TiCuSb (space group P6₃/mmc), (10-10)-oriented surface, 7.8 Å slab
functional: DFT-PBEsol
surface energy σ: 1.10 J/m2

HfVO₄, slab model of the (110) surface, thickness ≈ 7 Å, indexed as {100} in the underlying tetragonal cell
functional: DFT-HSE06
net magnetic moment μ: 0.17 μB per atom

ordered InP₀.₂As₀.₈ (space group I-4m2)
functional: DFT-r2SCAN
theoretical E_gap: 0.25 eV

NaBiCl₄ (space group C2/m)
functional: PBE+D3(BJ)
a: 11.74 Å
b lattice parameter: 4.095 Å
unit cell dimension c: 7.145 Å
mass per unit volume: 3.682 g/cm³
mean nearest-neighbor separation: 2.731 Å
cell angle beta (conventional cell): 101.0 deg

InGa₄AlN₆ (space group P3m1)
functional: DFT-PBE
a: 3.257 Å
unit cell dimension c: 16.00 Å

HfPtSSe₃ (space group Pm), nanosheet, 1 layer thick
functional: r²SCAN+rVV10
theoretical E_gap: 0.79 eV

Si5Ge3 (space group P-43m)
functional: DFT-PBE
incompressibility: 78 GPa

VAs (space group P6₃/mmc)
functional: DFT-PBEsol
atomic volume: 14.7 A^3/atom

Hf2GeSiO8 (space group I-4)
functional: DFT-PBE
effective mass of electrons: 1.22 m_e

epsilon-InSe (space group P-6m2), neutral O interstitial, 32-atom cell, In-rich
functional: PBE+D3(BJ)
defect formation enthalpy ΔHf: -1.65 eV

tetragonal rutile VO₂
functional: DFT-PBE
net magnetic moment μ: 0.33 μB per atom

LiGaSSe (space group Pmn2₁), (100)-oriented surface, 9.7 Å slab
functional: DFT-r2SCAN
EA: 3.63 eV